Calculated properties

Task: estimate the RPBE on r2SCAN geometries result for a Sc substitutional on Al in TiAl<sub>3</sub> in I4/mmm (most stable of the symmetry-inequivalent sites) (remark: not checked against measurements).
Answer: dissolution energy of Sc with elemental bulk Sc and Al as reference states 0.52 eV

Q: What does r2SCAN on r2SCAN+rVV10 geometries give for one triplet O2 molecule in amorphous Si<sub>30</sub>B<sub>8</sub>O<sub>72</sub> (borosilicate glass, 4 B : 15 Si) (lowest-energy solute site in one amorphous cell, centred 3.22 Å from the nearest atom of the solute-free host, minimum solute–host separation r(O–B) = 3.16 Å) (remark: not checked against measurements; the glass is a bond-switching model; the search can miss sites where the gas takes an electron or reacts)?
A: The dissolution energy (referenced to the free gas, negative if favorable) is -0.10 eV.

Task: estimate the optB86b-vdW on r2SCAN geometries result for a Re substitutional on Nb in NbN in P-6m2 (remark: not checked against measurements).
Answer: dissolution energy of Re with elemental bulk Re and Nb as reference states 2.74 eV

Task: estimate the optB86b-vdW on r2SCAN geometries result for a Sb substitutional on Mo in Mo<sub>3</sub>Al in Pm-3n (remark: not checked against measurements).
Answer: dissolution energy of Sb with elemental bulk Sb and Mo as reference states 2.52 eV

Q: What does r2SCAN give for substitutional Os in Cu in Fm-3m (remark: not checked against measurements)?
A: The Os defect formation energy (reference: elemental bulk Os) is 1.55 eV.

Q: What does r2SCAN+rVV10 on rescaled r2SCAN geometries give for one F atom captured by the Ti monovacancy in RuTi in Pm-3m (F neighbors: 1 Ru + 4 Ti, one Ru relocated (Ru site → Ti site), incl. vacancy formation energy, μ(F) from HF (reactant) and H<sub>2</sub> (product), μ(Ti) from elemental Ti) (remark: not checked against measurements)?
A: The solution energy without ZPE correction is 5.06 eV and the solution energy including r2SCAN zero-point energy is 5.01 eV.

Task: estimate the r2SCAN result for the Ar interstitial in IrO<sub>2</sub> in P4<sub>2</sub>/mnm (lowest-energy site, Ar coordinated by 6 O and 6 Ir, relative to Ar gas) (remark: not checked against measurements).
Answer: solution energy without ZPE correction 9.21 eV and dissolution energy including zero-point vibrational energy 9.27 eV

Task: estimate the RPBE on rescaled r2SCAN geometries result for the B interstitial in ZrN in Fm-3m (most stable, B replaces an N atom and kicks it out, 1 N around B, host N displaced off lattice sites, μ_B from B<sub>2</sub>H<sub>6</sub> decomposing to give off H<sub>2</sub>) (remark: not checked against measurements).
Answer: solution energy without ZPE correction 3.54 eV and solution energy including r2SCAN zero-point energy 3.24 eV

Q: What does r2SCAN+rVV10 on r2SCAN geometries give for an extra Sc atom in amorphous Si2N2O (charge +2, Fermi level at mid-gap, mean over cells' lowest sites) (remark: not checked against measurements; a learned potential made the glass; charge or spin leaves the guest in some cells; the guest binds to a flaw of the glass in some cells; the glass settled further in some cells)?
A: The formation energy in the Sc-rich limit (bulk Sc reference) is -0.25 eV and the incorporation energy relative to an isolated Sc atom is -4.45 eV.

Task: estimate the RPBE on r2SCAN geometries result for a Pd substitutional on Ru in RuSi in Pm-3m (remark: not checked against measurements; may not be converged with the cell's size).
Answer: dissolution energy of Pd with elemental bulk Pd and Ru as reference states 1.45 eV

Task: estimate the PBEsol on rescaled r2SCAN geometries result for one S atom captured by the Si monovacancy in MoSi<sub>2</sub> in I4/mmm (S adjacent to 5 Mo and 9 Si, including the cost of creating the vacancy, H<sub>2</sub>S as S source with H<sub>2</sub> as by-product, elemental reservoir for the removed Si) (remark: not checked against measurements; vacancy energies converge slowly with the cell's size in this crystal).
Answer: solution energy without ZPE correction 1.59 eV and solution energy including r2SCAN zero-point energy 1.51 eV

Q: What does RPBE on r2SCAN geometries give for an Ir substitutional on Sc in ScAl in Pm-3m (chemical-potential range limited by precipitation of the pure elements or by vacancies forming spontaneously, without other compounds as competing phases) (remark: not checked against measurements; may not be converged with the cell's size)?
A: The defect formation energy of dissolved Ir, Sc-rich chemical potentials, bulk Ir reference is -0.26 eV and the defect formation energy of dissolved Ir, Al-rich chemical potentials, bulk Ir reference is -1.13 eV.

Task: estimate the r2SCAN result for Os on Al's site in AuAl2 in Fm-3m (rich limits set by the pure elements or spontaneous vacancies, ignoring other compounds) (remark: not checked against measurements).
Answer: defect formation energy of dissolved Os, Au-rich chemical potentials, bulk Os reference 2.34 eV and defect formation energy of dissolved Os, Al-rich chemical potentials, bulk Os reference 3.07 eV

Task: estimate the PBEsol on r2SCAN geometries result for rhodium interstitial in amorphous Sc<sub>2</sub>O<sub>3</sub> (charge +3, Fermi level at the gap centre, ⟨lowest-energy site⟩ averaged over the simulation cells) (remark: not checked against measurements; a learned potential made the glass).
Answer: formation energy in the Rh-rich limit (bulk Rh reference) 2.84 eV and incorporation energy relative to an isolated Rh atom -3.83 eV

Task: estimate the r2SCAN+rVV10 on rescaled r2SCAN geometries result for one F atom captured by the C monovacancy in NbC in Fm-3m (F adjacent to 6 Nb and 12 C, including the cost of creating the vacancy, HF as F source with H<sub>2</sub> as by-product, elemental reservoir for the removed C) (remark: not checked against measurements; the defect's cell may have distorted, which slightly raises its energy).
Answer: solution energy without ZPE correction 0.15 eV and solution energy including r2SCAN zero-point energy 0.07 eV

Q: What does PBEsol on r2SCAN geometries give for the Au interstitial in MoN in Pnma (remark: not checked against measurements; the perfect host can distort, which makes this less sure; it pushes an atom of N off its site)?
A: The Au defect formation energy (reference: elemental bulk Au) is 9.08 eV.

Q: What does PBEsol on r2SCAN geometries give for a Fe substitutional on Si in ZrSi<sub>2</sub> in Cmcm (most stable of the symmetry-inequivalent sites) (remark: not checked against measurements)?
A: The dissolution energy of Fe with elemental bulk Fe and Si as reference states is 1.24 eV.

Q: What does HSE06 on r2SCAN geometries give for interstitial Rh in a-SiCN:H with 21 at.% H (charge +3, Fermi level at the gap centre, ⟨lowest-energy site⟩ averaged over the simulation cells) (remark: not checked against measurements; the glass is a bond-switching model; the guest binds to a flaw of the glass in some cells)?
A: The incorporation energy relative to an isolated Rh atom is -1.76 eV.

Q: What does PBEsol on r2SCAN geometries give for the In interstitial in TiSi<sub>2</sub> in Cmcm (remark: not checked against measurements; a lower, disordered structure isn't counted; it pushes an atom of Si off its site)?
A: The In defect formation energy (reference: elemental bulk In) is 5.84 eV.

Task: estimate the PBEsol on r2SCAN geometries result for Ga on Ru's site in Ru2Al3 in I4/mmm (rich limits set by the pure elements or spontaneous vacancies, ignoring other compounds) (remark: not checked against measurements).
Answer: defect formation energy of dissolved Ga, Ru-rich chemical potentials, bulk Ga reference 1.61 eV and defect formation energy of dissolved Ga, Al-rich chemical potentials, bulk Ga reference -0.06 eV

Task: estimate the optB86b-vdW on r2SCAN geometries result for Na on W's site in W2C in P-31m (rich limits set by the pure elements or spontaneous vacancies, ignoring other compounds) (remark: not checked against measurements).
Answer: defect formation energy of dissolved Na, W-rich chemical potentials, bulk Na reference 1.83 eV and defect formation energy of dissolved Na, C-rich chemical potentials, bulk Na reference 1.75 eV

Q: What does RPBE on rescaled r2SCAN geometries give for one B atom captured by the Co monovacancy in CoSi<sub>2</sub> in Fm-3m (B with 8 Si neighbors, incl. vacancy formation, μ_B from α-B, μ_Co from elemental Co) (remark: not checked against measurements)?
A: The solution energy without ZPE correction is 1.54 eV.

Q: What does PBEsol on rescaled r2SCAN geometries give for interstitial Br in CoAl in Pm-3m (most stable site, Br next to 4 Co and 2 Al, Br taken from Br2 gas) (remark: not checked against measurements; run without spin, though r2SCAN would give the crystal moments; the small cell strains the interstitial, raising its energy)?
A: The solution energy without ZPE correction is 9.23 eV and the solution energy including r2SCAN zero-point energy is 9.27 eV.

Task: estimate the optB86b-vdW on r2SCAN geometries result for interstitial Be in TiSi in Pnma (remark: not checked against measurements).
Answer: Be defect formation energy (reference: elemental bulk Be) 1.91 eV

Q: What does r2SCAN give for one B atom captured by the N monovacancy in TaN in P-62m (B coordinated by 5 Ta, vacancy formation energy included, B from B<sub>2</sub>H<sub>6</sub> releasing H<sub>2</sub>, removed N referenced to elemental N) (remark: not checked against measurements)?
A: The solution energy without ZPE correction is 2.51 eV and the dissolution energy including zero-point vibrational energy is 2.20 eV.

Task: estimate the optB86b-vdW on r2SCAN geometries result for Os on C's site in ZrC in Fm-3m (rich limits set by the pure elements or spontaneous vacancies, ignoring other compounds) (remark: not checked against measurements).
Answer: defect formation energy of dissolved Os, Zr-rich chemical potentials, bulk Os reference 6.03 eV and defect formation energy of dissolved Os, C-rich chemical potentials, bulk Os reference 7.22 eV

Task: estimate the RPBE on r2SCAN geometries result for the Pt interstitial in Ni<sub>2</sub>Si in Pnma (remark: not checked against measurements; it pushes an atom of Ni off its site).
Answer: Pt defect formation energy (reference: elemental bulk Pt) 2.64 eV

Task: estimate the RPBE on rescaled r2SCAN geometries result for one Cl atom captured by the Nb monovacancy in Nb<sub>2</sub>N in P-31m (Cl coordinated by 5 Nb and 4 N, vacancy formation energy included, Cl referenced to Cl<sub>2</sub> gas and removed Nb to elemental Nb) (remark: not checked against measurements).
Answer: solution energy without ZPE correction 3.22 eV and solution energy including r2SCAN zero-point energy 3.24 eV

Q: What does r2SCAN give for Zn on Rh's site in RhAl in Pm-3m (remark: not checked against measurements)?
A: The dissolution energy of Zn with elemental bulk Zn and Rh as reference states is 2.81 eV.

Task: estimate the RPBE on rescaled r2SCAN geometries result for one S atom captured by the Rh monovacancy in RhSi in Pnma (S adjacent to 4 Si and 1 Rh, including the cost of creating the Rh vacancy, relative to gas-phase S<sub>2</sub> and pure rhodium) (remark: not checked against measurements).
Answer: solution energy without ZPE correction 2.63 eV and solution energy including r2SCAN zero-point energy 2.66 eV

Q: What does RPBE on r2SCAN geometries give for a K substitutional on Al in Al<sub>3</sub>Sc in Pm-3m (chemical-potential range limited by precipitation of the pure elements or by vacancies forming spontaneously, without other compounds as competing phases) (remark: not checked against measurements)?
A: The defect formation energy of dissolved K, Al-rich chemical potentials, bulk K reference is 4.22 eV and the defect formation energy of dissolved K, Sc-rich chemical potentials, bulk K reference is 3.64 eV.

Task: estimate the PBEsol on r2SCAN geometries result for an extra K atom in amorphous Ta75Si25 (relaxed from the largest voids, mean over sites) (remark: not checked against measurements; a learned potential made the glass).
Answer: formation energy in the K-rich limit (bulk K reference) 6.10 eV